LAK on r²SCAN geometries gives a Zn atom (bonded to 5 O; 3.81 Å from the defect) at an O vacancy holding one H (charge +1; as H on metal; the missing O was bonded to 2 In and 2 Ga; nearest metals Ga at 1.8 Å, In at 2.1 Å, Ga at 2.3 Å, In at 2.5 Å and In at 3.6 Å) in amorphous InGaZnO4 (cooled at 270 K/ps) (remark: such values missed their lab check; a learned potential made the glass) a quadrupole coupling C_Q of ⁶⁷Zn of -10.3 MHz.